DFT results

rhombohedral Al8Fe9Ca2 (R-3m) by r2SCAN -> E_f -0.2 eV atom⁻¹
monoclinic ThTb6Se8 (C2/m) by r2SCAN -> E_f -2.0 eV atom⁻¹